Calculated properties

crystal & symmetry & case & theory & remark & ¹³⁹La isotropic hyperfine coupling constant [MHz] & axial component T of the ¹³⁹La A-tensor (A∥ = a$_{iso}$ + 2T) [MHz] \\
\hline
hexagonal lanthana & - & Zr-H pair (Zr$_{\mathrm{La}}$–H$_{\mathrm{i}}$), charge +1, spin 1/2, about C1 symmetry, nucleus: La with 7 O at 2.33 to 2.94 Å and 1 H at 2.71 Å, 2.71 Å from the atom with the most spin & r²SCAN on HSE06 geometries & hardly checked against measurements for such a metal; this charge is never the stable one; the isotropic part lacks core polarization & 42.4 & 6.91 \\
monoclinic zirconium dioxide & #14 & La-La pair (La$_{\mathrm{Zr}}$–La$_{\mathrm{Zr}}$), charge -1, spin 1/2, about C1 symmetry, nucleus: La with 7 O at 2.25 to 2.44 Å, part of the defect, 4.38 Å from the atom with the most spin & r²SCAN on HSE06 geometries & this charge is never the stable one; the isotropic part lacks core polarization & 12.8 & 4.75 \\
polar orthorhombic hafnia & #29 & La-vacancy pair (La$_{\mathrm{Hf}}$–V$_{\mathrm{O}}$), charge 0, spin 1/2, on the O site with 3 Hf at a mean 2.10 Å, about C1 symmetry, nucleus: La with 7 O at 2.30 to 2.82 Å, part of the defect, 3.68 Å from the atom with the most spin & HSE & hardly checked against measurements for such a metal; the electron may be partly the host's own; the isotropic part lacks core polarization & 404 & 45.4 \\